Simulation summary

Zn₂HgMgSe₄ [I4̄2m] (temperature: 300, mass of: Hg, mass: 112.4) was studied in Boltzmann equation in r2SCAN+rVV10, with Hg's mass set to 112.4, where its share of the lattice thermal conductivity that is tunnelling between modes at 300 K by the Boltzmann equation in r2SCAN, with one element's mass changed equals 3.92 %, its share of the heat-carrying phonons' scattering that is by four-phonon collisions at 300 K by the Boltzmann equation in r2SCAN, with one element's mass changed equals 26.2 %, its free path beyond which half of the heat is carried at 300 K by the Boltzmann equation in r2SCAN, with one element's mass changed equals 39.2 nm, its lattice thermal conductivity along a at 300 K by the Boltzmann equation in r2SCAN, with one element's mass changed equals 3.22 W/(m K), its lattice thermal conductivity along b at 300 K by the Boltzmann equation in r2SCAN, with one element's mass changed equals 3.22 W/(m K) and its lattice thermal conductivity along c at 300 K by the Boltzmann equation in r2SCAN, with one element's mass changed equals 2.47 W/(m K).

SiTeS [P2₁/c] (temperature: 300, mass of: Si, mass: 72.6) was studied in Boltzmann equation in r2SCAN+D4, with Si's mass set to 72.6, where its share of the lattice thermal conductivity that is tunnelling between modes at 300 K by the Boltzmann equation in r2SCAN, with one element's mass changed equals 2.94 %, its share of the heat-carrying phonons' scattering that is by four-phonon collisions at 300 K by the Boltzmann equation in r2SCAN, with one element's mass changed equals 15.4 %, its free path beyond which half of the heat is carried at 300 K by the Boltzmann equation in r2SCAN, with one element's mass changed equals 20.8 nm, its lattice thermal conductivity along a at 300 K by the Boltzmann equation in r2SCAN, with one element's mass changed equals 0.86 W/(m K), its lattice thermal conductivity along b at 300 K by the Boltzmann equation in r2SCAN, with one element's mass changed equals 1.50 W/(m K) and its lattice thermal conductivity along c at 300 K by the Boltzmann equation in r2SCAN, with one element's mass changed equals 2.89 W/(m K).

Within Boltzmann equation in r2SCAN, with Ti's mass set to 118.7, Ruddlesden–Popper Sr3Ti2O7 [I4/mmm] (temperature: 300, mass of: Ti, mass: 118.7) is found to have a share of the lattice thermal conductivity that is tunnelling between modes at 300 K by the Boltzmann equation in r2SCAN, with one element's mass changed of 16.50 %, a share of the heat-carrying phonons' scattering that is by four-phonon collisions at 300 K by the Boltzmann equation in r2SCAN, with one element's mass changed of 16.4 %, a free path beyond which half of the heat is carried at 300 K by the Boltzmann equation in r2SCAN, with one element's mass changed of 4.7 nm, a lattice thermal conductivity along a at 300 K by the Boltzmann equation in r2SCAN, with one element's mass changed of 5.01 W/(m K), a lattice thermal conductivity along b at 300 K by the Boltzmann equation in r2SCAN, with one element's mass changed of 5.01 W/(m K) and a lattice thermal conductivity along c at 300 K by the Boltzmann equation in r2SCAN, with one element's mass changed of 2.75 W/(m K).

CdHgMg₂S₄ [I4̄2m] (temperature: 300, mass of: Cd, mass: 65.4) was studied in Boltzmann equation in r2SCAN, with Cd's mass set to 65.4, where its share of the lattice thermal conductivity that is tunnelling between modes at 300 K by the Boltzmann equation in r2SCAN, with one element's mass changed equals 4.00 %, its share of the heat-carrying phonons' scattering that is by four-phonon collisions at 300 K by the Boltzmann equation in r2SCAN, with one element's mass changed equals 27.0 %, its free path beyond which half of the heat is carried at 300 K by the Boltzmann equation in r2SCAN, with one element's mass changed equals 17.2 nm, its lattice thermal conductivity along a at 300 K by the Boltzmann equation in r2SCAN, with one element's mass changed equals 4.26 W/(m K), its lattice thermal conductivity along b at 300 K by the Boltzmann equation in r2SCAN, with one element's mass changed equals 4.26 W/(m K) and its lattice thermal conductivity along c at 300 K by the Boltzmann equation in r2SCAN, with one element's mass changed equals 2.17 W/(m K).

Ga₂GeSe [I4̄2d] (temperature: 300, mass of: Ga, mass: 300.0) was studied in Boltzmann equation in r2SCAN, with Ga's mass set to 300, where its share of the lattice thermal conductivity that is tunnelling between modes at 300 K by the Boltzmann equation in r2SCAN, with one element's mass changed equals 1.05 %, its share of the heat-carrying phonons' scattering that is by four-phonon collisions at 300 K by the Boltzmann equation in r2SCAN, with one element's mass changed equals 17.1 %, its free path beyond which half of the heat is carried at 300 K by the Boltzmann equation in r2SCAN, with one element's mass changed equals 178.1 nm, its lattice thermal conductivity along a at 300 K by the Boltzmann equation in r2SCAN, with one element's mass changed equals 7.64 W/(m K), its lattice thermal conductivity along b at 300 K by the Boltzmann equation in r2SCAN, with one element's mass changed equals 7.64 W/(m K) and its lattice thermal conductivity along c at 300 K by the Boltzmann equation in r2SCAN, with one element's mass changed equals 7.19 W/(m K).

Within Boltzmann equation in r2SCAN, with Sc's mass set to 114.8, WSc₆O₁₂ [R3̄] (temperature: 300, grain: 20, mass of: Sc, mass: 114.8) is found to have a share of the lattice thermal conductivity that is tunnelling between modes at 300 K by the Boltzmann equation in r2SCAN, with one element's mass changed of 12.79 %, a share of the heat-carrying phonons' scattering that is by four-phonon collisions at 300 K by the Boltzmann equation in r2SCAN, with one element's mass changed of 9.4 %, a free path beyond which half of the heat is carried at 300 K by the Boltzmann equation in r2SCAN, with one element's mass changed of 57.2 nm, a lattice thermal conductivity along a at 300 K by the Boltzmann equation in r2SCAN, with one element's mass changed of 4.41 W/(m K), a lattice thermal conductivity along b at 300 K by the Boltzmann equation in r2SCAN, with one element's mass changed of 4.41 W/(m K) and a lattice thermal conductivity along c at 300 K by the Boltzmann equation in r2SCAN, with one element's mass changed of 5.96 W/(m K).

orthorhombic SnCaO₃ (temperature: 300, grain: 20, mass of: Ca, mass: 87.6) was studied in Boltzmann equation in r2SCAN, with Ca's mass set to 87.6, where its share of the lattice thermal conductivity that is tunnelling between modes at 300 K by the Boltzmann equation in r2SCAN, with one element's mass changed equals 7.34 %, its share of the heat-carrying phonons' scattering that is by four-phonon collisions at 300 K by the Boltzmann equation in r2SCAN, with one element's mass changed equals 11.8 %, its free path beyond which half of the heat is carried at 300 K by the Boltzmann equation in r2SCAN, with one element's mass changed equals 52.0 nm, its lattice thermal conductivity along a at 300 K by the Boltzmann equation in r2SCAN, with one element's mass changed equals 6.42 W/(m K), its lattice thermal conductivity along b at 300 K by the Boltzmann equation in r2SCAN, with one element's mass changed equals 6.21 W/(m K) and its lattice thermal conductivity along c at 300 K by the Boltzmann equation in r2SCAN, with one element's mass changed equals 6.21 W/(m K).

Ca2Ti3O8 [C2/m] (temperature: 300, mass of: Ti, mass: 118.7) was studied in Boltzmann equation in r2SCAN, with Ti's mass set to 118.7, where its share of the lattice thermal conductivity that is tunnelling between modes at 300 K by the Boltzmann equation in r2SCAN, with one element's mass changed equals 22.64 %, its share of the heat-carrying phonons' scattering that is by four-phonon collisions at 300 K by the Boltzmann equation in r2SCAN, with one element's mass changed equals 24.4 %, its free path beyond which half of the heat is carried at 300 K by the Boltzmann equation in r2SCAN, with one element's mass changed equals 12.6 nm, its lattice thermal conductivity along a at 300 K by the Boltzmann equation in r2SCAN, with one element's mass changed equals 2.43 W/(m K), its lattice thermal conductivity along b at 300 K by the Boltzmann equation in r2SCAN, with one element's mass changed equals 2.63 W/(m K) and its lattice thermal conductivity along c at 300 K by the Boltzmann equation in r2SCAN, with one element's mass changed equals 3.21 W/(m K).

Within Boltzmann equation in r2SCAN+rVV10, with Ca's mass set to 87.6, Ca₃BO₃P [P6₃/mmc] (temperature: 300, mass of: Ca, mass: 87.6) is found to have a share of the lattice thermal conductivity that is tunnelling between modes at 300 K by the Boltzmann equation in r2SCAN, with one element's mass changed of 7.22 %, a share of the heat-carrying phonons' scattering that is by four-phonon collisions at 300 K by the Boltzmann equation in r2SCAN, with one element's mass changed of 7.9 %, a free path beyond which half of the heat is carried at 300 K by the Boltzmann equation in r2SCAN, with one element's mass changed of 29.8 nm, a lattice thermal conductivity along a at 300 K by the Boltzmann equation in r2SCAN, with one element's mass changed of 2.71 W/(m K), a lattice thermal conductivity along b at 300 K by the Boltzmann equation in r2SCAN, with one element's mass changed of 2.71 W/(m K) and a lattice thermal conductivity along c at 300 K by the Boltzmann equation in r2SCAN, with one element's mass changed of 3.29 W/(m K).

Within Boltzmann equation in r2SCAN, with Li's mass set to 1, 2H-NbLiS₂ [P6₃/mmc] (temperature: 300, mass of: Li, mass: 1.0) is found to have a share of the lattice thermal conductivity that is tunnelling between modes at 300 K by the Boltzmann equation in r2SCAN, with one element's mass changed of 0.00 %, a share of the heat-carrying phonons' scattering that is by four-phonon collisions at 300 K by the Boltzmann equation in r2SCAN, with one element's mass changed of 6.0 %, a free path beyond which half of the heat is carried at 300 K by the Boltzmann equation in r2SCAN, with one element's mass changed of 78.4 nm, a lattice thermal conductivity along a at 300 K by the Boltzmann equation in r2SCAN, with one element's mass changed of 36.27 W/(m K), a lattice thermal conductivity along b at 300 K by the Boltzmann equation in r2SCAN, with one element's mass changed of 36.27 W/(m K) and a lattice thermal conductivity along c at 300 K by the Boltzmann equation in r2SCAN, with one element's mass changed of 9.10 W/(m K).

Ag2MgSiSeS3 [Cm] (temperature: 300, mass of: Ag, mass: 63.5) was studied in Boltzmann equation in r2SCAN, with Ag's mass set to 63.5, where its share of the lattice thermal conductivity that is tunnelling between modes at 300 K by the Boltzmann equation in r2SCAN, with one element's mass changed equals 19.23 %, its share of the heat-carrying phonons' scattering that is by four-phonon collisions at 300 K by the Boltzmann equation in r2SCAN, with one element's mass changed equals 26.8 %, its free path beyond which half of the heat is carried at 300 K by the Boltzmann equation in r2SCAN, with one element's mass changed equals 13.5 nm, its lattice thermal conductivity along a at 300 K by the Boltzmann equation in r2SCAN, with one element's mass changed equals 0.97 W/(m K), its lattice thermal conductivity along b at 300 K by the Boltzmann equation in r2SCAN, with one element's mass changed equals 1.27 W/(m K) and its lattice thermal conductivity along c at 300 K by the Boltzmann equation in r2SCAN, with one element's mass changed equals 0.89 W/(m K).

wolframite TaInO₄ [P2/c] (temperature: 300, grain: 20, mass of: In, mass: 24.3) was studied in Boltzmann equation in r2SCAN, with In's mass set to 24.3, where its share of the lattice thermal conductivity that is tunnelling between modes at 300 K by the Boltzmann equation in r2SCAN, with one element's mass changed equals 3.00 %, its share of the heat-carrying phonons' scattering that is by four-phonon collisions at 300 K by the Boltzmann equation in r2SCAN, with one element's mass changed equals 3.0 %, its free path beyond which half of the heat is carried at 300 K by the Boltzmann equation in r2SCAN, with one element's mass changed equals 69.6 nm, its lattice thermal conductivity along a at 300 K by the Boltzmann equation in r2SCAN, with one element's mass changed equals 12.25 W/(m K), its lattice thermal conductivity along b at 300 K by the Boltzmann equation in r2SCAN, with one element's mass changed equals 9.66 W/(m K) and its lattice thermal conductivity along c at 300 K by the Boltzmann equation in r2SCAN, with one element's mass changed equals 16.47 W/(m K).

TaYBa₂O₆ [I4/m] (temperature: 300, mass of: Ba, mass: 87.6) was studied in Boltzmann equation in r2SCAN, with Ba's mass set to 87.6, where its share of the lattice thermal conductivity that is tunnelling between modes at 300 K by the Boltzmann equation in r2SCAN, with one element's mass changed equals 20.33 %, its share of the heat-carrying phonons' scattering that is by four-phonon collisions at 300 K by the Boltzmann equation in r2SCAN, with one element's mass changed equals 23.9 %, its free path beyond which half of the heat is carried at 300 K by the Boltzmann equation in r2SCAN, with one element's mass changed equals 2.4 nm, its lattice thermal conductivity along a at 300 K by the Boltzmann equation in r2SCAN, with one element's mass changed equals 2.36 W/(m K), its lattice thermal conductivity along b at 300 K by the Boltzmann equation in r2SCAN, with one element's mass changed equals 2.36 W/(m K) and its lattice thermal conductivity along c at 300 K by the Boltzmann equation in r2SCAN, with one element's mass changed equals 2.46 W/(m K).

Within Boltzmann equation in r2SCAN, with Hg's mass set to 50, HgY₂O₄ [P3̄m1] (temperature: 300, mass of: Hg, mass: 50.0) is found to have a share of the lattice thermal conductivity that is tunnelling between modes at 300 K by the Boltzmann equation in r2SCAN, with one element's mass changed of 2.50 %, a share of the heat-carrying phonons' scattering that is by four-phonon collisions at 300 K by the Boltzmann equation in r2SCAN, with one element's mass changed of 6.0 %, a free path beyond which half of the heat is carried at 300 K by the Boltzmann equation in r2SCAN, with one element's mass changed of 28.6 nm, a lattice thermal conductivity along a at 300 K by the Boltzmann equation in r2SCAN, with one element's mass changed of 8.03 W/(m K), a lattice thermal conductivity along b at 300 K by the Boltzmann equation in r2SCAN, with one element's mass changed of 8.03 W/(m K) and a lattice thermal conductivity along c at 300 K by the Boltzmann equation in r2SCAN, with one element's mass changed of 6.58 W/(m K).

Cd₄Te₃Se [Pmm2] (temperature: 300, mass of: Cd, mass: 24.3) was studied in Boltzmann equation in r2SCAN+rVV10, with Cd's mass set to 24.3, where its share of the lattice thermal conductivity that is tunnelling between modes at 300 K by the Boltzmann equation in r2SCAN, with one element's mass changed equals 1.97 %, its share of the heat-carrying phonons' scattering that is by four-phonon collisions at 300 K by the Boltzmann equation in r2SCAN, with one element's mass changed equals 26.6 %, its free path beyond which half of the heat is carried at 300 K by the Boltzmann equation in r2SCAN, with one element's mass changed equals 118.2 nm, its lattice thermal conductivity along a at 300 K by the Boltzmann equation in r2SCAN, with one element's mass changed equals 5.36 W/(m K), its lattice thermal conductivity along b at 300 K by the Boltzmann equation in r2SCAN, with one element's mass changed equals 4.49 W/(m K) and its lattice thermal conductivity along c at 300 K by the Boltzmann equation in r2SCAN, with one element's mass changed equals 4.90 W/(m K).

Mg2ZnS3 [Cmc21] (temperature: 300, mass of: Zn, mass: 24.3) was studied in Boltzmann equation in r2SCAN+rVV10, with Zn's mass set to 24.3, where its share of the lattice thermal conductivity that is tunnelling between modes at 300 K by the Boltzmann equation in r2SCAN, with one element's mass changed equals 0.97 %, its share of the heat-carrying phonons' scattering that is by four-phonon collisions at 300 K by the Boltzmann equation in r2SCAN, with one element's mass changed equals 14.3 %, its free path beyond which half of the heat is carried at 300 K by the Boltzmann equation in r2SCAN, with one element's mass changed equals 90.9 nm, its lattice thermal conductivity along a at 300 K by the Boltzmann equation in r2SCAN, with one element's mass changed equals 25.34 W/(m K), its lattice thermal conductivity along b at 300 K by the Boltzmann equation in r2SCAN, with one element's mass changed equals 28.37 W/(m K) and its lattice thermal conductivity along c at 300 K by the Boltzmann equation in r2SCAN, with one element's mass changed equals 28.84 W/(m K).

BaSb₂O₆ [P3̄1m] (temperature: 300, mass of: Sb, mass: 180.9) was studied in Boltzmann equation in r2SCAN, with Sb's mass set to 180.9, where its share of the lattice thermal conductivity that is tunnelling between modes at 300 K by the Boltzmann equation in r2SCAN, with one element's mass changed equals 1.97 %, its share of the heat-carrying phonons' scattering that is by four-phonon collisions at 300 K by the Boltzmann equation in r2SCAN, with one element's mass changed equals 7.2 %, its free path beyond which half of the heat is carried at 300 K by the Boltzmann equation in r2SCAN, with one element's mass changed equals 32.9 nm, its lattice thermal conductivity along a at 300 K by the Boltzmann equation in r2SCAN, with one element's mass changed equals 9.46 W/(m K), its lattice thermal conductivity along b at 300 K by the Boltzmann equation in r2SCAN, with one element's mass changed equals 9.46 W/(m K) and its lattice thermal conductivity along c at 300 K by the Boltzmann equation in r2SCAN, with one element's mass changed equals 4.00 W/(m K).

Within Boltzmann equation in r2SCAN, with Sc's mass set to 88.9, Sr₆ScGaB₆O₁₈ [R3̄] (temperature: 300, mass of: Sc, mass: 88.9) is found to have a share of the lattice thermal conductivity that is tunnelling between modes at 300 K by the Boltzmann equation in r2SCAN, with one element's mass changed of 14.77 %, a share of the heat-carrying phonons' scattering that is by four-phonon collisions at 300 K by the Boltzmann equation in r2SCAN, with one element's mass changed of 5.7 %, a free path beyond which half of the heat is carried at 300 K by the Boltzmann equation in r2SCAN, with one element's mass changed of 27.9 nm, a lattice thermal conductivity along a at 300 K by the Boltzmann equation in r2SCAN, with one element's mass changed of 2.55 W/(m K), a lattice thermal conductivity along b at 300 K by the Boltzmann equation in r2SCAN, with one element's mass changed of 2.55 W/(m K) and a lattice thermal conductivity along c at 300 K by the Boltzmann equation in r2SCAN, with one element's mass changed of 3.16 W/(m K).

Cd₃HgS₄ [Pmn2₁] (temperature: 300, mass of: Hg, mass: 112.4) was studied in Boltzmann equation in r2SCAN, with Hg's mass set to 112.4, where its share of the lattice thermal conductivity that is tunnelling between modes at 300 K by the Boltzmann equation in r2SCAN, with one element's mass changed equals 4.91 %, its share of the heat-carrying phonons' scattering that is by four-phonon collisions at 300 K by the Boltzmann equation in r2SCAN, with one element's mass changed equals 39.9 %, its free path beyond which half of the heat is carried at 300 K by the Boltzmann equation in r2SCAN, with one element's mass changed equals 54.5 nm, its lattice thermal conductivity along a at 300 K by the Boltzmann equation in r2SCAN, with one element's mass changed equals 3.15 W/(m K), its lattice thermal conductivity along b at 300 K by the Boltzmann equation in r2SCAN, with one element's mass changed equals 3.37 W/(m K) and its lattice thermal conductivity along c at 300 K by the Boltzmann equation in r2SCAN, with one element's mass changed equals 3.49 W/(m K).

Within Boltzmann equation in r2SCAN, with Cd's mass set to 300, CdInSbTe [R3m] (temperature: 300, mass of: Cd, mass: 300.0) is found to have a share of the lattice thermal conductivity that is tunnelling between modes at 300 K by the Boltzmann equation in r2SCAN, with one element's mass changed of 0.73 %, a share of the heat-carrying phonons' scattering that is by four-phonon collisions at 300 K by the Boltzmann equation in r2SCAN, with one element's mass changed of 22.3 %, a free path beyond which half of the heat is carried at 300 K by the Boltzmann equation in r2SCAN, with one element's mass changed of 117.3 nm, a lattice thermal conductivity along a at 300 K by the Boltzmann equation in r2SCAN, with one element's mass changed of 4.91 W/(m K), a lattice thermal conductivity along b at 300 K by the Boltzmann equation in r2SCAN, with one element's mass changed of 4.91 W/(m K) and a lattice thermal conductivity along c at 300 K by the Boltzmann equation in r2SCAN, with one element's mass changed of 3.60 W/(m K).

Ca₄SeS₃ [Pm3̄m] (temperature: 300, grain: 20, mass of: Ca, mass: 24.3) was studied in Boltzmann equation in r2SCAN, with Ca's mass set to 24.3, where its share of the lattice thermal conductivity that is tunnelling between modes at 300 K by the Boltzmann equation in r2SCAN, with one element's mass changed equals 1.71 %, its share of the heat-carrying phonons' scattering that is by four-phonon collisions at 300 K by the Boltzmann equation in r2SCAN, with one element's mass changed equals 10.3 %, its free path beyond which half of the heat is carried at 300 K by the Boltzmann equation in r2SCAN, with one element's mass changed equals 53.1 nm, its lattice thermal conductivity along a at 300 K by the Boltzmann equation in r2SCAN, with one element's mass changed equals 16.19 W/(m K), its lattice thermal conductivity along b at 300 K by the Boltzmann equation in r2SCAN, with one element's mass changed equals 16.19 W/(m K) and its lattice thermal conductivity along c at 300 K by the Boltzmann equation in r2SCAN, with one element's mass changed equals 16.19 W/(m K).

Cd₂SrO₃ [Cmcm] (temperature: 300, mass of: Sr, mass: 40.1) was studied in Boltzmann equation in r2SCAN, with Sr's mass set to 40.1, where its share of the lattice thermal conductivity that is tunnelling between modes at 300 K by the Boltzmann equation in r2SCAN, with one element's mass changed equals 6.15 %, its share of the heat-carrying phonons' scattering that is by four-phonon collisions at 300 K by the Boltzmann equation in r2SCAN, with one element's mass changed equals 14.8 %, its free path beyond which half of the heat is carried at 300 K by the Boltzmann equation in r2SCAN, with one element's mass changed equals 42.5 nm, its lattice thermal conductivity along a at 300 K by the Boltzmann equation in r2SCAN, with one element's mass changed equals 3.17 W/(m K), its lattice thermal conductivity along b at 300 K by the Boltzmann equation in r2SCAN, with one element's mass changed equals 3.42 W/(m K) and its lattice thermal conductivity along c at 300 K by the Boltzmann equation in r2SCAN, with one element's mass changed equals 8.14 W/(m K).

Within Boltzmann equation in r2SCAN, with Zn's mass set to 9, chalcopyrite ZnGeP₂ [I4̄2d] (temperature: 300, mass of: Zn, mass: 9.0) is found to have a share of the lattice thermal conductivity that is tunnelling between modes at 300 K by the Boltzmann equation in r2SCAN, with one element's mass changed of 0.32 %, a share of the heat-carrying phonons' scattering that is by four-phonon collisions at 300 K by the Boltzmann equation in r2SCAN, with one element's mass changed of 6.0 %, a free path beyond which half of the heat is carried at 300 K by the Boltzmann equation in r2SCAN, with one element's mass changed of 466.2 nm, a lattice thermal conductivity along a at 300 K by the Boltzmann equation in r2SCAN, with one element's mass changed of 50.53 W/(m K), a lattice thermal conductivity along b at 300 K by the Boltzmann equation in r2SCAN, with one element's mass changed of 50.53 W/(m K) and a lattice thermal conductivity along c at 300 K by the Boltzmann equation in r2SCAN, with one element's mass changed of 50.97 W/(m K).

Within Boltzmann equation in r2SCAN+rVV10, with Se's mass set to 300, AlZnPSe [R3m] (temperature: 300, mass of: Se, mass: 300.0) is found to have a share of the lattice thermal conductivity that is tunnelling between modes at 300 K by the Boltzmann equation in r2SCAN, with one element's mass changed of 0.33 %, a share of the heat-carrying phonons' scattering that is by four-phonon collisions at 300 K by the Boltzmann equation in r2SCAN, with one element's mass changed of 13.8 %, a free path beyond which half of the heat is carried at 300 K by the Boltzmann equation in r2SCAN, with one element's mass changed of 103.4 nm, a lattice thermal conductivity along a at 300 K by the Boltzmann equation in r2SCAN, with one element's mass changed of 23.10 W/(m K), a lattice thermal conductivity along b at 300 K by the Boltzmann equation in r2SCAN, with one element's mass changed of 23.10 W/(m K) and a lattice thermal conductivity along c at 300 K by the Boltzmann equation in r2SCAN, with one element's mass changed of 16.23 W/(m K).

Dy₂TeS₂ [Immm] (temperature: 300, mass of: S, mass: 79.0) was studied in Boltzmann equation in r2SCAN, with S's mass set to 79, where its share of the lattice thermal conductivity that is tunnelling between modes at 300 K by the Boltzmann equation in r2SCAN, with one element's mass changed equals 2.25 %, its share of the heat-carrying phonons' scattering that is by four-phonon collisions at 300 K by the Boltzmann equation in r2SCAN, with one element's mass changed equals 21.7 %, its free path beyond which half of the heat is carried at 300 K by the Boltzmann equation in r2SCAN, with one element's mass changed equals 16.7 nm, its lattice thermal conductivity along a at 300 K by the Boltzmann equation in r2SCAN, with one element's mass changed equals 4.29 W/(m K), its lattice thermal conductivity along b at 300 K by the Boltzmann equation in r2SCAN, with one element's mass changed equals 4.08 W/(m K) and its lattice thermal conductivity along c at 300 K by the Boltzmann equation in r2SCAN, with one element's mass changed equals 2.14 W/(m K).

Within Boltzmann equation in r2SCAN+rVV10, with Hg's mass set to 112.4, Hg₂MgS₃ [Imm2] (temperature: 300, mass of: Hg, mass: 112.4) is found to have a share of the lattice thermal conductivity that is tunnelling between modes at 300 K by the Boltzmann equation in r2SCAN, with one element's mass changed of 15.62 %, a share of the heat-carrying phonons' scattering that is by four-phonon collisions at 300 K by the Boltzmann equation in r2SCAN, with one element's mass changed of 38.4 %, a free path beyond which half of the heat is carried at 300 K by the Boltzmann equation in r2SCAN, with one element's mass changed of 6.2 nm, a lattice thermal conductivity along a at 300 K by the Boltzmann equation in r2SCAN, with one element's mass changed of 1.49 W/(m K), a lattice thermal conductivity along b at 300 K by the Boltzmann equation in r2SCAN, with one element's mass changed of 0.63 W/(m K) and a lattice thermal conductivity along c at 300 K by the Boltzmann equation in r2SCAN, with one element's mass changed of 0.84 W/(m K).

Within Boltzmann equation in r2SCAN, with Hf's mass set to 91.2, SnHf₃O₈ [P2] (temperature: 300, mass of: Hf, mass: 91.2) is found to have a share of the lattice thermal conductivity that is tunnelling between modes at 300 K by the Boltzmann equation in r2SCAN, with one element's mass changed of 3.04 %, a share of the heat-carrying phonons' scattering that is by four-phonon collisions at 300 K by the Boltzmann equation in r2SCAN, with one element's mass changed of 2.7 %, a free path beyond which half of the heat is carried at 300 K by the Boltzmann equation in r2SCAN, with one element's mass changed of 49.6 nm, a lattice thermal conductivity along a at 300 K by the Boltzmann equation in r2SCAN, with one element's mass changed of 13.98 W/(m K), a lattice thermal conductivity along b at 300 K by the Boltzmann equation in r2SCAN, with one element's mass changed of 9.90 W/(m K) and a lattice thermal conductivity along c at 300 K by the Boltzmann equation in r2SCAN, with one element's mass changed of 13.83 W/(m K).

Within Boltzmann equation in r2SCAN+rVV10, with Mg's mass set to 65.4, Mg₄Te₃Se [P4̄m2] (temperature: 300, mass of: Mg, mass: 65.4) is found to have a share of the lattice thermal conductivity that is tunnelling between modes at 300 K by the Boltzmann equation in r2SCAN, with one element's mass changed of 1.09 %, a share of the heat-carrying phonons' scattering that is by four-phonon collisions at 300 K by the Boltzmann equation in r2SCAN, with one element's mass changed of 17.3 %, a free path beyond which half of the heat is carried at 300 K by the Boltzmann equation in r2SCAN, with one element's mass changed of 132.7 nm, a lattice thermal conductivity along a at 300 K by the Boltzmann equation in r2SCAN, with one element's mass changed of 8.70 W/(m K), a lattice thermal conductivity along b at 300 K by the Boltzmann equation in r2SCAN, with one element's mass changed of 8.70 W/(m K) and a lattice thermal conductivity along c at 300 K by the Boltzmann equation in r2SCAN, with one element's mass changed of 7.24 W/(m K).

Mg3MoN4 [Pmn21] (temperature: 300, mass of: Mg, mass: 65.4) was studied in Boltzmann equation in r2SCAN, with Mg's mass set to 65.4, where its share of the lattice thermal conductivity that is tunnelling between modes at 300 K by the Boltzmann equation in r2SCAN, with one element's mass changed equals 0.95 %, its share of the heat-carrying phonons' scattering that is by four-phonon collisions at 300 K by the Boltzmann equation in r2SCAN, with one element's mass changed equals 3.2 %, its free path beyond which half of the heat is carried at 300 K by the Boltzmann equation in r2SCAN, with one element's mass changed equals 165.0 nm, its lattice thermal conductivity along a at 300 K by the Boltzmann equation in r2SCAN, with one element's mass changed equals 32.66 W/(m K), its lattice thermal conductivity along b at 300 K by the Boltzmann equation in r2SCAN, with one element's mass changed equals 28.48 W/(m K) and its lattice thermal conductivity along c at 300 K by the Boltzmann equation in r2SCAN, with one element's mass changed equals 33.84 W/(m K).

Within Boltzmann equation in r2SCAN+rVV10, with Al's mass set to 69.7, AlCuTe₂ [I4̄2d] (temperature: 300, mass of: Al, mass: 69.7) is found to have a share of the lattice thermal conductivity that is tunnelling between modes at 300 K by the Boltzmann equation in r2SCAN, with one element's mass changed of 1.02 %, a share of the heat-carrying phonons' scattering that is by four-phonon collisions at 300 K by the Boltzmann equation in r2SCAN, with one element's mass changed of 16.9 %, a free path beyond which half of the heat is carried at 300 K by the Boltzmann equation in r2SCAN, with one element's mass changed of 292.4 nm, a lattice thermal conductivity along a at 300 K by the Boltzmann equation in r2SCAN, with one element's mass changed of 12.21 W/(m K), a lattice thermal conductivity along b at 300 K by the Boltzmann equation in r2SCAN, with one element's mass changed of 12.21 W/(m K) and a lattice thermal conductivity along c at 300 K by the Boltzmann equation in r2SCAN, with one element's mass changed of 12.61 W/(m K).

Within Boltzmann equation in r2SCAN, with S's mass set to 195, cooperite (PtS) (temperature: 300, mass of: S, mass: 195.0) is found to have a share of the lattice thermal conductivity that is tunnelling between modes at 300 K by the Boltzmann equation in r2SCAN, with one element's mass changed of 0.16 %, a share of the heat-carrying phonons' scattering that is by four-phonon collisions at 300 K by the Boltzmann equation in r2SCAN, with one element's mass changed of 5.2 %, a free path beyond which half of the heat is carried at 300 K by the Boltzmann equation in r2SCAN, with one element's mass changed of 112.0 nm, a lattice thermal conductivity along a at 300 K by the Boltzmann equation in r2SCAN, with one element's mass changed of 33.67 W/(m K), a lattice thermal conductivity along b at 300 K by the Boltzmann equation in r2SCAN, with one element's mass changed of 33.67 W/(m K) and a lattice thermal conductivity along c at 300 K by the Boltzmann equation in r2SCAN, with one element's mass changed of 29.23 W/(m K).

Within Boltzmann equation in r2SCAN, with Se's mass set to 28.1, Si₂Se [Ama2] (temperature: 300, grain: 20, mass of: Se, mass: 28.1) is found to have a share of the lattice thermal conductivity that is tunnelling between modes at 300 K by the Boltzmann equation in r2SCAN, with one element's mass changed of 0.56 %, a share of the heat-carrying phonons' scattering that is by four-phonon collisions at 300 K by the Boltzmann equation in r2SCAN, with one element's mass changed of 8.5 %, a free path beyond which half of the heat is carried at 300 K by the Boltzmann equation in r2SCAN, with one element's mass changed of 98.3 nm, a lattice thermal conductivity along a at 300 K by the Boltzmann equation in r2SCAN, with one element's mass changed of 19.03 W/(m K), a lattice thermal conductivity along b at 300 K by the Boltzmann equation in r2SCAN, with one element's mass changed of 24.18 W/(m K) and a lattice thermal conductivity along c at 300 K by the Boltzmann equation in r2SCAN, with one element's mass changed of 21.09 W/(m K).